HSE06 hybrid DFT gives a Tc_Si center in 4H-carborundum (No. 186) (4H polytype, charge 0, spin 1/2, on the quasi-cubic site of Si, about C1 symmetry, nucleus: Si with 4 C at 1.87 to 1.89 Å, 3.1 Å from the atom with the most spin) (remark: the isotropic part lacks core polarization) a ²⁹Si isotropic hyperfine coupling constant of -17.7 MHz and a ²⁹Si anisotropic hyperfine parameter b (with A∥ = a + 2b) of -1.86 MHz.